Calculated properties

formula, space group, method, result
PdMg₄Sb, C2/c, DFT (r2SCAN), imaginary part of the dielectric constant due to interband transitions at 0.5 eV 31; imaginary part of the dielectric constant due to interband transitions at 0.75 eV 34; imaginary part of the dielectric constant due to interband transitions at 1 eV 32; imaginary part of the dielectric constant due to interband transitions at 1.25 eV 32; imaginary part of the dielectric constant due to interband transitions at 1.5 eV 32; imaginary part of the dielectric constant due to interband transitions at 2 eV 25
AuPdY₂, Amm2, DFT (r2SCAN), imaginary part of the dielectric constant due to interband transitions at 3 eV 6.3; imaginary part of the dielectric constant due to interband transitions at 5 eV 5.7
ordered AuIn₀.₅Ga₀.₅, P2₁/m, DFT (r2SCAN), imaginary part of the dielectric constant due to interband transitions at 3 eV 7.3; imaginary part of the dielectric constant due to interband transitions at 5 eV 3.8
La₆Sb₂As₃Se, C2/m, r²SCAN+rVV10, imaginary part of the dielectric constant due to interband transitions at 3 eV 9.0; imaginary part of the dielectric constant due to interband transitions at 5 eV 7.7
SnAg₃Sr₂, Pmc2₁, DFT (r2SCAN), imaginary part of the dielectric constant due to interband transitions at 3 eV 6.7; imaginary part of the dielectric constant due to interband transitions at 5 eV 4.4
Ti₂HfC₃, Immm, DFT (r2SCAN), imaginary part of the dielectric constant due to interband transitions at 3 eV 15; imaginary part of the dielectric constant due to interband transitions at 5 eV 10
AuTaHf₂, P4/mmm, DFT (r2SCAN), imaginary part of the dielectric constant due to interband transitions at 0.5 eV 60; imaginary part of the dielectric constant due to interband transitions at 0.75 eV 38; imaginary part of the dielectric constant due to interband transitions at 1 eV 38; imaginary part of the dielectric constant due to interband transitions at 1.25 eV 36; imaginary part of the dielectric constant due to interband transitions at 1.5 eV 28; imaginary part of the dielectric constant due to interband transitions at 2 eV 17
La2WMoC3, Cm, DFT (r2SCAN), imaginary part of the dielectric constant due to interband transitions at 0.5 eV 51; imaginary part of the dielectric constant due to interband transitions at 0.75 eV 40; imaginary part of the dielectric constant due to interband transitions at 1 eV 29; imaginary part of the dielectric constant due to interband transitions at 1.25 eV 28; imaginary part of the dielectric constant due to interband transitions at 1.5 eV 23; imaginary part of the dielectric constant due to interband transitions at 2 eV 14
RuCr₂C, R3m, DFT (r2SCAN), imaginary part of the dielectric constant due to interband transitions at 3 eV 22; imaginary part of the dielectric constant due to interband transitions at 5 eV 9.9
MgMnAu2, P4/mmm, DFT (r2SCAN), imaginary part of the dielectric constant due to interband transitions at 0.5 eV 85; imaginary part of the dielectric constant due to interband transitions at 0.75 eV 65; imaginary part of the dielectric constant due to interband transitions at 1 eV 31; imaginary part of the dielectric constant due to interband transitions at 1.25 eV 18; imaginary part of the dielectric constant due to interband transitions at 1.5 eV 13; imaginary part of the dielectric constant due to interband transitions at 2 eV 19
Ga₃In₂NiY₃, P6̄2m, DFT (r2SCAN), imaginary part of the dielectric constant due to interband transitions at 3 eV 17; imaginary part of the dielectric constant due to interband transitions at 5 eV 7.8
Sc4MgC2Sb, P-6m2, DFT (r2SCAN), imaginary part of the dielectric constant due to interband transitions at 0.5 eV 48; imaginary part of the dielectric constant due to interband transitions at 0.75 eV 66; imaginary part of the dielectric constant due to interband transitions at 1 eV 38; imaginary part of the dielectric constant due to interband transitions at 1.25 eV 16; imaginary part of the dielectric constant due to interband transitions at 1.5 eV 11; imaginary part of the dielectric constant due to interband transitions at 2 eV 11
AuCuPtLa₂, P2₁/m, DFT (r2SCAN), imaginary part of the dielectric constant due to interband transitions at 3 eV 11; imaginary part of the dielectric constant due to interband transitions at 5 eV 7.6
RuMo, Cmmm, DFT (r2SCAN), imaginary part of the dielectric constant due to interband transitions at 3 eV 35; imaginary part of the dielectric constant due to interband transitions at 5 eV 14
ordered Ba₀.₅Ca₀.₅Ga, Cmcm, DFT (r2SCAN), imaginary part of the dielectric constant due to interband transitions at 0.5 eV 48; imaginary part of the dielectric constant due to interband transitions at 0.75 eV 27; imaginary part of the dielectric constant due to interband transitions at 1 eV 18; imaginary part of the dielectric constant due to interband transitions at 1.25 eV 12; imaginary part of the dielectric constant due to interband transitions at 1.5 eV 12; imaginary part of the dielectric constant due to interband transitions at 2 eV 20
BaYZn2Ge2, P-3m1, DFT (r2SCAN), imaginary part of the dielectric constant due to interband transitions at 3 eV 10; imaginary part of the dielectric constant due to interband transitions at 5 eV 8.9
CoTa₈, I4/mmm, DFT (r2SCAN), imaginary part of the dielectric constant due to interband transitions at 0.5 eV 128; imaginary part of the dielectric constant due to interband transitions at 0.75 eV 66; imaginary part of the dielectric constant due to interband transitions at 1 eV 41; imaginary part of the dielectric constant due to interband transitions at 1.25 eV 29; imaginary part of the dielectric constant due to interband transitions at 1.5 eV 24; imaginary part of the dielectric constant due to interband transitions at 2 eV 23
Ga₃RhRu₂, Cmmm, DFT (r2SCAN), imaginary part of the dielectric constant due to interband transitions at 0.5 eV 45; imaginary part of the dielectric constant due to interband transitions at 0.75 eV 20; imaginary part of the dielectric constant due to interband transitions at 1 eV 13; imaginary part of the dielectric constant due to interband transitions at 1.25 eV 8.8; imaginary part of the dielectric constant due to interband transitions at 1.5 eV 7.0; imaginary part of the dielectric constant due to interband transitions at 2 eV 9.1
Rh₅Hf₄Ca, P4/mmm, DFT (r2SCAN), imaginary part of the dielectric constant due to interband transitions at 3 eV 9.9; imaginary part of the dielectric constant due to interband transitions at 5 eV 11
GaZn₂Ir₅B₂, P4/mbm, DFT (r2SCAN), imaginary part of the dielectric constant due to interband transitions at 3 eV 13; imaginary part of the dielectric constant due to interband transitions at 5 eV 10
VTa, Cmcm, DFT (r2SCAN), imaginary part of the dielectric constant due to interband transitions at 3 eV 19; imaginary part of the dielectric constant due to interband transitions at 5 eV 12
La₆P₅Se, C2/m, r²SCAN+rVV10, imaginary part of the dielectric constant due to interband transitions at 0.5 eV 0.20; imaginary part of the dielectric constant due to interband transitions at 0.75 eV 0.07; imaginary part of the dielectric constant due to interband transitions at 1 eV 0.03; imaginary part of the dielectric constant due to interband transitions at 1.25 eV 0.21; imaginary part of the dielectric constant due to interband transitions at 1.5 eV 2.8; imaginary part of the dielectric constant due to interband transitions at 2 eV 6.8
RhRu₃Y₄, Pmmm, DFT (r2SCAN), imaginary part of the dielectric constant due to interband transitions at 3 eV 9.3; imaginary part of the dielectric constant due to interband transitions at 5 eV 10
NiHf₂Si₂, C2/m, DFT (r2SCAN), imaginary part of the dielectric constant due to interband transitions at 3 eV 14; imaginary part of the dielectric constant due to interband transitions at 5 eV 11
Ba2Pd6InGe, C2/m, DFT (r2SCAN), imaginary part of the dielectric constant due to interband transitions at 3 eV 9.8; imaginary part of the dielectric constant due to interband transitions at 5 eV 4.0
In₂Ni₄YCa, Pmm2, DFT (r2SCAN), imaginary part of the dielectric constant due to interband transitions at 0.5 eV 77; imaginary part of the dielectric constant due to interband transitions at 0.75 eV 52; imaginary part of the dielectric constant due to interband transitions at 1 eV 32; imaginary part of the dielectric constant due to interband transitions at 1.25 eV 26; imaginary part of the dielectric constant due to interband transitions at 1.5 eV 20; imaginary part of the dielectric constant due to interband transitions at 2 eV 18
Ti₂P, Pnma, DFT (r2SCAN), imaginary part of the dielectric constant due to interband transitions at 3 eV 15; imaginary part of the dielectric constant due to interband transitions at 5 eV 9.4
Ni₃CaSi₂, C2/m, DFT (r2SCAN), imaginary part of the dielectric constant due to interband transitions at 3 eV 6.9; imaginary part of the dielectric constant due to interband transitions at 5 eV 6.2
LaRh3Sb, Cmcm, DFT (r2SCAN), imaginary part of the dielectric constant due to interband transitions at 3 eV 15; imaginary part of the dielectric constant due to interband transitions at 5 eV 8.8
Hf, P63/mmc, DFT (r2SCAN), imaginary part of the dielectric constant due to interband transitions at 0.5 eV 68; imaginary part of the dielectric constant due to interband transitions at 0.75 eV 56; imaginary part of the dielectric constant due to interband transitions at 1 eV 35; imaginary part of the dielectric constant due to interband transitions at 1.25 eV 29; imaginary part of the dielectric constant due to interband transitions at 1.5 eV 24; imaginary part of the dielectric constant due to interband transitions at 2 eV 13
URuAl, P-62m, DFT (r2SCAN), imaginary part of the dielectric constant due to interband transitions at 0.5 eV 92; imaginary part of the dielectric constant due to interband transitions at 0.75 eV 60; imaginary part of the dielectric constant due to interband transitions at 1 eV 48; imaginary part of the dielectric constant due to interband transitions at 1.25 eV 36; imaginary part of the dielectric constant due to interband transitions at 1.5 eV 29; imaginary part of the dielectric constant due to interband transitions at 2 eV 27
Zn₅Ag₂La, Immm, DFT (r2SCAN), imaginary part of the dielectric constant due to interband transitions at 0.5 eV 74; imaginary part of the dielectric constant due to interband transitions at 0.75 eV 53; imaginary part of the dielectric constant due to interband transitions at 1 eV 42; imaginary part of the dielectric constant due to interband transitions at 1.25 eV 33; imaginary part of the dielectric constant due to interband transitions at 1.5 eV 29; imaginary part of the dielectric constant due to interband transitions at 2 eV 16